DFT results

1. MgBaSi (P4/nmm), (100) surface, terminated by a half-occupied layer of MgBaSi, with MgBaSi beneath: r2SCAN outer atoms move out from slab middle (Ba) -0.03 Å, outer atoms move out from slab middle (Mg) -0.22 Å, outer atoms move out from slab middle (Si) -0.28 Å
2. V4SiSb2 (I4/mcm), (110) surface, terminated by a half-occupied layer of Sb, with 2 V beneath: r2SCAN outer atoms move out from slab middle (Sb) 0.04 Å